amorphous Si52B29P19 oxide was studied in r2SCAN+rVV10 (remark: a learned potential made the glass), where its harmonic heat capacity (100 K) equals 0.274 J/(g K), its harmonic heat capacity (150 K) equals 0.423 J/(g K), its harmonic heat capacity (200 K) equals 0.552 J/(g K), its harmonic heat capacity (250 K) equals 0.663 J/(g K), its harmonic heat capacity (300 K) equals 0.759 J/(g K) and its harmonic heat capacity (400 K) equals 0.909 J/(g K).
Se0.49Si0.45As0.06 glass was studied in r2SCAN+rVV10 (remark: a learned potential made the glass; this method failed its lab check; its conductivities tend to be low), where its Allen-Feldman thermal conductivity (100 K) equals 0.159 W/(m K), its Allen-Feldman thermal conductivity (150 K) equals 0.180 W/(m K), its Allen-Feldman thermal conductivity (200 K) equals 0.192 W/(m K), its Allen-Feldman thermal conductivity (250 K) equals 0.199 W/(m K), its Allen-Feldman thermal conductivity (400 K) equals 0.209 W/(m K) and its Allen-Feldman thermal conductivity (500 K) equals 0.212 W/(m K).